Within B2GP-PLYP-D3(BJ)//ωB97X-D3(BJ), the gas-phase ion-pair formation e⁻ + LaCl3(NHMe2) → LaCl2(NHMe2)⁺ + Cl⁻ + e⁻ (remark: not checked against measurements) is found to have a thermochemical threshold at 0 K of 7.18 eV.

Within RPBE//r2SCAN+rVV10, the reaction HF(g) → F(surface) + 1/2 H2(g) on F-covered Al(110) at a coverage of 1.1 F atoms/nm², starting from the clean surface (0.90 nm² surface cell) (remark: r2SCAN+rVV10 missed its lab check) is found to have an avg. reaction energy, zero to current coverage of -1.46 eV.

Within transition-state theory on optB88-vdW//r2SCAN+rVV10, the reaction GeH4 → GeH3* + H* (opening one of the surface's Si-O bonds) on dehydrated a-SiO2 (1.4 free OH nm⁻², strained and exposed Si) (A = 1.45 nm², P = 10 Pa) (remark: r2SCAN+rVV10 missed its lab check on sticking probabilities; one patch of a glass that a learned potential made; the product can fall back, so it assumes a further step that takes 1 s; the slab has a lower form) is found to have a log10 of the net rate per site in s⁻¹ at 150 °C, ignoring competing reactions of -1.9, a log10 of the net rate per site in s⁻¹ at 250 °C, ignoring competing reactions of -2.6, a log10 of the net rate per site in s⁻¹ at 350 °C, ignoring competing reactions of -4.1 and a log10 of the net rate per site in s⁻¹ at 450 °C, ignoring competing reactions of -5.2.

Within scalar-relativistic r2SCAN, an isolated pair of neutral Al and Ca atoms (lowest electronic state found, the interaction energy over the bare nuclei's repulsion) (remark: not checked against measurements) is found to have a φ(r = 0.15 Å) of 0.373, a φ(r = 0.2 Å) of 0.286, a φ(r = 0.25 Å) of 0.225, a φ(r = 0.3 Å) of 0.183, a φ(r = 0.35 Å) of 0.154 and a φ(r = 0.4 Å) of 0.126.